Calculated properties

formula & space group & case & functional & remark & result \\
\hline
Ca₅AuZn₄ & P4/mmm & - & r2SCAN+D3(BJ)-ATM & - & D(E) averaged from about 0.2 eV below to about 0.2 eV above E_F 0.645 states/eV per atom \\
CoSe2 & Fd-3m & (001) surface, 9.6 Å film & v2-sregTM & - & D(E) averaged from about 0.2 eV below to about 0.2 eV above E_F 0.760 states/eV per atom \\
Hf4AuSnN2 & P-6m2 & (11-20) surface, 8.1 Å film & optPBE-vdW & - & D(E) averaged from about 0.2 eV below to about 0.2 eV above E_F 0.515 states/eV per atom \\
TiVC (110) surface & I4₁md & film thickness 8.5 Å & DFT-r2SCAN & - & D(E) averaged from about 0.2 eV below to about 0.2 eV above E_F 0.749 states/eV per atom \\
Ba2IrO3 & Immm & (010) surface, 4.0 Å film & DFT-HSE06 & - & D(E) averaged from about 0.2 eV below to about 0.2 eV above E_F 0.471 states/eV per atom \\
Sc₄TiAs₅ (110) surface & I4/m & film thickness 11.9 Å & SCAN+rVV10 & - & D(E) averaged from about 0.2 eV below to about 0.2 eV above E_F 0.292 states/eV per atom \\
SrYZn₂Ga₂ (11-20) surface & P-3m1 & film thickness 8.9 Å & HISS & - & D(E) averaged from about 0.2 eV below to about 0.2 eV above E_F 0.399 states/eV per atom \\
PdNi3B2 & Fmm2 & (110) surface, 3.7 Å film & SCAN+rVV10 & doubtful: the cells may differ in a second way, such as a distortion that only some of them made, so their differences needn't come from the stated change & D(E) averaged from about 0.2 eV below to about 0.2 eV above E_F 0.666 states/eV per atom \\
PtPdZn4 & C2/m & (100) surface, 4.1 Å film & DFT-HSE06 & - & D(E) averaged from about 0.2 eV below to about 0.2 eV above E_F 0.321 states/eV per atom \\
CoPdAu₂Sn₄ & C2/m & - & DFT-PBEsol & - & D(E) averaged from about 0.2 eV below to about 0.2 eV above E_F 0.505 states/eV per atom; VRH shear modulus G 35.83 GPa; E_VRH 97.33 GPa; Voigt-Reuss-Hill Poisson ratio ν_VRH 0.358; polycrystalline longitudinal sound velocity 3.881 km s⁻¹; transverse elastic wave velocity in the polycrystal 1.823 km s⁻¹ \\
AgCd2AlO4 & I-42m & - & DFT (LDA) & - & D(E) averaged from about 0.2 eV below to about 0.2 eV above E_F 0.193 states/eV per atom \\
MnZn₂N₃ (110) surface & Cmc2₁ & film thickness 9.4 Å & DFT-PBEsol & not the ground state & D(E) averaged from about 0.2 eV below to about 0.2 eV above E_F 0.348 states/eV per atom; degree of spin polarisation around E_F 35.03 % \\
Ti3Ru & Fm-3m & (110) surface, 4.4 Å film & r2SCAN+SOC & - & D(E) averaged from about 0.2 eV below to about 0.2 eV above E_F 1.115 states/eV per atom; largest on-site spin moment 1.232 Bohr magnetons; highest atom-resolved orbital moment m_L in absolute value 0.019 Bohr magnetons \\
LaZrTe₃ & C2/m & - & N12 & - & D(E) averaged from about 0.2 eV below to about 0.2 eV above E_F 0.688 states/eV per atom \\
V₅Cr₄ (110) surface & I4/mmm & film thickness 18.4 Å & HSEsol & - & D(E) averaged from about 0.2 eV below to about 0.2 eV above E_F 0.686 states/eV per atom \\
Pt₅Al (100) surface & C2/m & film thickness 22.9 Å & BEEF-vdW & - & D(E) averaged from about 0.2 eV below to about 0.2 eV above E_F 0.827 states/eV per atom \\
AgIn12Bi6 & R-3 & (10-11) surface, 16.2 Å film & BEEF-vdW & - & D(E) averaged from about 0.2 eV below to about 0.2 eV above E_F 0.465 states/eV per atom \\
Zr4ZnInC2 & P-6m2 & (11-20) surface, 8.3 Å film & DFT-HSE06 & - & D(E) averaged from about 0.2 eV below to about 0.2 eV above E_F 0.524 states/eV per atom \\
BaSrPt2Ga2 & P-3m1 & (11-20) surface, 10.9 Å film & optB88-vdW & - & D(E) averaged from about 0.2 eV below to about 0.2 eV above E_F 0.556 states/eV per atom \\
Zr₆MoRh (100) surface & I4/mmm & film thickness 11.6 Å & DFT-HSE06 & - & D(E) averaged from about 0.2 eV below to about 0.2 eV above E_F 0.831 states/eV per atom \\
Y₃Cu₄Zn₂ (110) surface & C2/m & film thickness 7.8 Å & DFT-r2SCAN & - & D(E) averaged from about 0.2 eV below to about 0.2 eV above E_F 0.801 states/eV per atom \\
TaMo₂Si₆ (001) surface & C2/m & film thickness 9.0 Å & DFT-r2SCAN & - & D(E) averaged from about 0.2 eV below to about 0.2 eV above E_F 0.476 states/eV per atom \\
Mg₂ScPd₂ (10-10) surface & P-3m1 & film thickness 11.7 Å & rev-vdW-DF2 & - & D(E) averaged from about 0.2 eV below to about 0.2 eV above E_F 0.466 states/eV per atom \\
MnV₂S₆ & C2/m & freestanding sheet, 1L & rVV10 & doubtful & D(E) averaged from about 0.2 eV below to about 0.2 eV above E_F 0.385 states/eV per atom; degree of spin polarisation around E_F -49.17 %; largest on-site spin moment 1.954 Bohr magnetons \\
BaPdGe₃ & I4mm & - & HSE12s & - & D(E) averaged from about 0.2 eV below to about 0.2 eV above E_F 0.332 states/eV per atom \\
Sr₂RhGa (11-20) surface & R3m & film thickness 4.3 Å & DFT-HSE06 & doubtful & D(E) averaged from about 0.2 eV below to about 0.2 eV above E_F 0.593 states/eV per atom \\
ZrNi5Al4 & P4/mmm & - & HISS & - & D(E) averaged from about 0.2 eV below to about 0.2 eV above E_F 0.426 states/eV per atom \\
CaMg₅Y₄ & P4/mmm & - & r2SCAN+D3(BJ) & - & D(E) averaged from about 0.2 eV below to about 0.2 eV above E_F 0.981 states/eV per atom \\
Mg₄Y₃Cu₂ (001) surface & C2/m & film thickness 7.6 Å & DFT-PBEsol & doubtful & D(E) averaged from about 0.2 eV below to about 0.2 eV above E_F 0.794 states/eV per atom \\
NbPtPd₄ (100) surface & Cmmm & film thickness 7.8 Å & DFT-PBEsol & - & D(E) averaged from about 0.2 eV below to about 0.2 eV above E_F 0.706 states/eV per atom \\
ScHfCu & I4mm & - & BLYP & - & D(E) averaged from about 0.2 eV below to about 0.2 eV above E_F 1.316 states/eV per atom; Fermi velocity averaged over the Fermi surface 2.264 10⁵ m/s \\
La₄YGa₅ (101) surface & P4/mmm & film thickness 7.2 Å & DFT-HSE06 & - & D(E) averaged from about 0.2 eV below to about 0.2 eV above E_F 0.577 states/eV per atom \\